Within DD-RSH-CAM, a vacancy on the F sublattice in rutile MgF2 (P42/mnm, tetragonal) is found to have a transition level above valence band (+1/0) of 10.46 eV, a transition level below conduction band (+1/0) of 3.78 eV, a transition level above valence band (0/-1) of 11.71 eV and a transition level below conduction band (0/-1) of 2.53 eV.